DFT results

PBE+D3(BJ) run on NaLiH8N6C6O8 (P1) finished: enthalpy of mixing ΔH_mix from the P-1 end members NaH4N3C3O4 and LiH4N3C3O4 = 3.107 meV atom⁻¹
HSE03 run on Sc2ZnSnO6 (R3), N substituting for O (site 2 of 2), 8.33% N finished: theoretical E_LUMO − E_HOMO = 2.093 eV, total magnetic moment per cell = 1 Bohr magnetons, max. atomic spin moment ms = 0.555 Bohr magnetons
LAK run on Fe2Lu (Fd-3m, cubic), Zn incorporated on the Fe sublattice (ZnFe), 1 of 16 replaced finished: DOS near EF (about ±0.4 eV) = 0.520 states/eV per atom, spin polarisation of the electronic states near the Fermi level = -48.23 %, max. atomic spin moment ms = 2.480 Bohr magnetons
r²SCAN run on Cd6S5Se (P3m1, trigonal), neutral vacant S site (VS) (site 2 of 5), calculated in a cell of 36 atoms finished: mean outward relaxation of the nearest neighbours around the defect = -0.396 angstrom, largest displacement of a host atom = 0.702 angstrom
PET-OMAD-S+D3(BJ) (machine-learned potential) run on cinnabar (HgS), (10-10) face, 11.9 Å thick finished: surface energy = 0.8 J/m2
GGA-PBE run on MgZnSe2 (R3m), Ga substituting for Mg, 1 in 7 finished: length of lattice vector a = 4.146 angstrom, lattice parameter c = 20.52 angstrom, average of the 4 shortest interatomic distances from the doping site = 2.607 angstrom, lattice volume change on a per-atom basis = 0.763 %
PBE+D3(BJ) run on Al4AsP3 (P-43m, cubic) finished: K0 = 84 GPa
GGA-PBE run on Zn2NaKF6 (Fm-3m, cubic) finished: theoretical band gap = 3.4 eV
r²SCAN run on VNbC2 (P-6m2), (11-20) surface, 4.5 Å film finished: work function φ = 3.9 eV
DFT-LDA run on NiPd2IrGe2 (P-4m2, tetragonal), (001) face, 19.3 Å thick (remark: doubtful: it includes the strain energy of another functional's geometry) finished: surface energy = 1.6 J/m2
PW91 run on In2SbBi (R3m, rhombohedral), (11-20) face, 7.2 Å thick finished: EA = 4.0 eV
GGA-PBEsol run on GeHf2N4 (Pm, monoclinic) finished: mean interatomic distance between hafnium and its 4 nearest neighbouring atoms = 2.036 angstrom
GGA-PBEsol run on orthorhombic WP, (100) face, 5.7 Å thick finished: work function φ = 5.1 eV
r²SCAN run on In3PSb2 (Pmm2, orthorhombic) finished: formation enthalpy = -0.2 eV/atom
GGA-PBE run on TiZrSi2 (P21/m, monoclinic), (010) face, 5.5 Å thick (remark: doubtful: it includes the strain energy of another functional's geometry) finished: surface energy = 1.8 J/m2
GGA-PBEsol run on Zr2CN (R-3m, rhombohedral), (11-20) face, 8.2 Å thick finished: avg. NN distance rNN = 2.202 angstrom, geometric slab thickness excluding atomic radii = 6.472 angstrom, smallest interatomic separation = 2.156 angstrom
GGA-PBE run on Sn2SSe (R-3m), (11-20) surface, 4.1 Å film finished: EA = 3.6 eV
r²SCAN run on Si2SnGe (P-4m2, tetragonal) finished: theoretical density = 4.253 g/cm³, avg. NN distance rNN = 2.474 angstrom, mean interatomic distance between tin and its 4 nearest neighbouring atoms = 2.567 angstrom, mean interatomic distance between germanium and its 4 nearest neighbouring atoms = 2.443 angstrom
r2SCAN+D3(BJ) run on TiSnS2Se2 (P3m1), As substituting for S (next to 3 Sn), 1 in 8 finished: length of lattice vector a = 3.619 angstrom, lattice parameter c = 12.13 angstrom, average of the 3 shortest interatomic distances from the doping site = 2.671 angstrom, lattice volume change on a per-atom basis = 0.565 %
GGA-PBE run on SnPb3SeTe3 (P4/mmm, tetragonal), Sb incorporated on the Pb sublattice (SbPb) (next to 1 Se and 5 Te), 1 of 12 replaced (remark: doubtful) finished: energy of substitution = 1.0 eV
GGA-PBEsol run on ferroelectric orthorhombic ZrO2, (100) face, 10.5 Å thick finished: avg. NN distance rNN = 2.027 angstrom, geometric slab thickness excluding atomic radii = 9.792 angstrom, smallest interatomic separation = 2.017 angstrom
SCAN run on Sc2GaInN4 (P3m1, trigonal) finished: theoretical largest energy gap near the Fermi level = 1.836 eV, theoretical E_LUMO − E_HOMO = 1.836 eV
GGA-PBE run on Ag3In (I4/mmm, tetragonal), (100) face, 8.4 Å thick finished: avg. NN distance rNN = 2.928 angstrom, geometric slab thickness excluding atomic radii = 6.719 angstrom, smallest interatomic separation = 2.899 angstrom
r²SCAN run on Pt4SeS7, isolated sheet (remark: doubtful) finished: ionization energy = 6.6 eV